Computed values

1. Li2Ag5 [C2/m]: GGA-PBE unit-cell edge length a 9.716 Å, lattice parameter b 2.978 Å, c-axis lattice parameter 8.245 Å, density 7.713 g/cc, mean nearest-neighbor separation 2.779 Å, conventional unit-cell parameter β 93.18 degrees
2. TiSTe, two-dimensional crystal, under +1% of biaxial strain in its plane: GGA-PBE unit-cell edge length a 3.630 Å, z_max − z_min of the atomic positions 3.076 Å
3. tetragonal CuAgTi2 [P4mm]: GGA-PBEsol unit-cell edge length a 3.151 Å, c-axis lattice parameter 6.088 Å, density 7.338 g/cc, mean nearest-neighbor separation 2.660 Å, shortest interatomic distance d_min 2.609 Å
4. tetragonal Sc3Y2N5 [I4/mmm]: GGA-PBEsol unit-cell edge length a 3.294 Å, c-axis lattice parameter 23.09 Å, density 5.072 g/cc, mean nearest-neighbor separation 2.238 Å, shortest interatomic distance d_min 2.179 Å